WC gives orthorhombic ScZr$_3$Si$_4$ (Imm2) an electronic DOS in a window of about ±0.4 eV centered on the Fermi energy of 0.387 states/eV per atom. RPBE gives monoclinic Ti$_3$MoSi$_4$ (Pm) an electronic DOS in a window of about ±0.4 eV centered on the Fermi energy of 0.581 states/eV per atom. GGA-PBEsol gives Ga substituting for Ge (site 1 of 4) in CoPd2NiGe4 (Pm) (25% Ga) an electronic DOS in a window of about ±0.4 eV centered on the Fermi energy of 0.366 states/eV per atom. PBE+D3(BJ) gives rhombohedral ordered Sn$_{0.5}$Ge$_{0.5}$ (R$\bar{3}$m) an electronic DOS in a window of about ±0.4 eV centered on the Fermi energy of 0.074 states/eV per atom. GGA-PBE gives a neutral monovacancy (site 2 of 2) in Sm-type Li (48-atom cell) an electronic DOS in a window of about ±0.4 eV centered on the Fermi energy of 0.456 states/eV per atom. vdW-DF gives a neutral La interstitial in tetragonal La$_2$MnSb$_4$ (P$\bar{4}$m2) (28-atom cell) an electronic DOS in a window of about ±0.4 eV centered on the Fermi energy of 0.425 states/eV per atom, a total spin magnetic moment of the cell of 0.002 μ_B and a highest spin moment of any atom of 3.957 μ_B. PBE+D3(BJ) predicts that a neutral missing As atom in CuPt-ordered GaAs$_{0.5}$Sb$_{0.5}$ (R3m) (28-atom cell) has an electronic DOS in a window of about ±0.4 eV centered on the Fermi energy of 0.253 states/eV per atom. GGA-PBEsol gives a neutral Ag-on-Cu antisite in AgCuIn4 (I422) (24-atom cell) an electronic DOS in a window of about ±0.4 eV centered on the Fermi energy of 0.363 states/eV per atom. TPSS predicts that B2 TiOs (Pm$\bar{3}$m) has an electronic DOS in a window of about ±0.4 eV centered on the Fermi energy of 0.204 states/eV per atom. optB88-vdW predicts that trigonal Cd$_3$SSe$_2$ (P$\bar{3}$m1) (remark: doubtful) has an electronic DOS in a window of about ±0.4 eV centered on the Fermi energy of 0.147 states/eV per atom. r²SCAN gives a neutral N vacancy (site 1 of 2) in Hf5CN4 (R-3m) (30-atom cell) (remark: doubtful) an electronic DOS in a window of about ±0.4 eV centered on the Fermi energy of 0.272 states/eV per atom. r2SCAN+rVV10 gives a neutral Se vacancy (next to 1 Pt and 2 Ti) in TiPtSe2Te2 (Pm) (24-atom cell) an electronic DOS in a window of about ±0.4 eV centered on the Fermi energy of 0.316 states/eV per atom. GGA-PBEsol gives a Zn substitutional on Fe (4-fold site) in magnetite (Fe$_3$O$_4$) (1 in 12) an electronic DOS in a window of about ±0.4 eV centered on the Fermi energy of 0.532 states/eV per atom, a near-E$_F$ spin polarization of -47.56 %, a total spin magnetic moment of the cell of 21.87 μ_B and a highest spin moment of any atom of 3.650 μ_B. GGA-PBEsol gives a Se substitutional on Cl in a sheet of VOCl (12.5% Se) an electronic DOS in a window of about ±0.4 eV centered on the Fermi energy of 0.702 states/eV per atom, a near-E$_F$ spin polarization of 94.43 %, a total spin magnetic moment of the cell of 15 μ_B and a highest spin moment of any atom of 1.799 μ_B. r2SCAN+SOC gives an I substitutional on Te in monoclinic ordered SnS$_{1.25}$Te$_{0.5}$Se$_{0.25}$ (Cm) (25% I) an electronic DOS in a window of about ±0.4 eV centered on the Fermi energy of 0.154 states/eV per atom. GGA-PBEsol gives PdNi2 (P-3m1) an electronic DOS in a window of about ±0.4 eV centered on the Fermi energy of 1.484 states/eV per atom, a near-E$_F$ spin polarization of -63.22 % and a highest spin moment of any atom of 0.744 μ_B. r²SCAN predicts that orthorhombic MnFe$_2$NiB$_2$ (Fmm2) has an electronic DOS in a window of about ±0.4 eV centered on the Fermi energy of 0.520 states/eV per atom, a near-E$_F$ spin polarization of -11.14 % and a highest spin moment of any atom of 2.573 μ_B. WC predicts that tetragonal Li$_2$MgBi (P4/mmm) has an electronic DOS in a window of about ±0.4 eV centered on the Fermi energy of 0.248 states/eV per atom. GGA-PBEsol predicts that a Hf substitutional on W (3-fold site) in trigonal Ti$_3$W$_3$Al$_2$C$_4$ (P$\bar{3}$m1) (11.1% Hf) has an electronic DOS in a window of about ±0.4 eV centered on the Fermi energy of 0.386 states/eV per atom. PW91 predicts that tetragonal Mn$_2$Co$_3$Ni$_3$ (P$\bar{4}$m2) has an electronic DOS in a window of about ±0.4 eV centered on the Fermi energy of 1.372 states/eV per atom, a near-E$_F$ spin polarization of 13.89 % and a highest spin moment of any atom of 2.773 μ_B. BLYP gives tetragonal Sr$_2$TiRuO$_6$ (P4/mmm) an electronic DOS in a window of about ±0.4 eV centered on the Fermi energy of 0.380 states/eV per atom. GGA-PBEsol gives triclinic ZrVTeS$_7$ (P1) an electronic DOS in a window of about ±0.4 eV centered on the Fermi energy of 0.325 states/eV per atom and a ΔE$_{mix}$ vs. P422 ZrVTe$_8$ and P422 ZrVS$_8$ of 12.32 meV per atom. GGA-PBEsol predicts that a neutral C-on-N antisite defect in trigonal Hf$_3$CN$_2$ (P$\bar{3}$m1) (under +0.8% of biaxial strain in the (0001) plane ({111} on the underlying cubic axes), 24-atom cell) has an electronic DOS in a window of about ±0.4 eV centered on the Fermi energy of 0.256 states/eV per atom. GFN1-xTB (tight binding) gives a neutral Ge-on-Si antisite defect (site 1 of 2) in trigonal ordered Sn$_{0.125}$Ge$_{0.625}$Si$_{0.25}$ (P3m1) (32-atom cell) an electronic DOS in a window of about ±0.4 eV centered on the Fermi energy of 0.125 states/eV per atom. GGA-PBEsol gives a Cd substitutional on Ag in tetragonal RuNiAgAl$_2$ (I4mm) (1 in 5) an electronic DOS in a window of about ±0.4 eV centered on the Fermi energy of 0.387 states/eV per atom. DFT-LDA gives Al substituting for Ge in orthorhombic NiGe (Pnma) (1 in 16) an electronic DOS in a window of about ±0.4 eV centered on the Fermi energy of 0.336 states/eV per atom. GGA-PBEsol predicts that a Ta substitutional on Hf (3-fold site) in rhombohedral Hf$_8$C$_5$ (R$\bar{3}$m) (12.5% Ta) (remark: doubtful: the average over energy may be far from the value at the Fermi level itself, and can even change the other way) has an electronic DOS in a window of about ±0.4 eV centered on the Fermi energy of 0.332 states/eV per atom. r2SCAN+rVV10 gives trigonal ordered TaWSe$_{2.5}$Te$_{1.5}$ (P3m1) (remark: doubtful) an electronic DOS in a window of about ±0.4 eV centered on the Fermi energy of 0.422 states/eV per atom. AM05 gives P substituting for C in PbGeCSi (R3m) (25% P) an electronic DOS in a window of about ±0.4 eV centered on the Fermi energy of 0.189 states/eV per atom. GGA-PBE predicts that NiPd (P-3m1) has an electronic DOS in a window of about ±0.4 eV centered on the Fermi energy of 1.531 states/eV per atom, a near-E$_F$ spin polarization of -50.27 % and a highest spin moment of any atom of 0.762 μ_B. GGA-PBEsol predicts that AuCuAl2 (P21/m) has an electronic DOS in a window of about ±0.4 eV centered on the Fermi energy of 0.243 states/eV per atom. r²SCAN predicts that a neutral C vacancy (site 2 of 3) in Hf4TiC5 (R-3m) (40-atom cell) has an electronic DOS in a window of about ±0.4 eV centered on the Fermi energy of 0.158 states/eV per atom.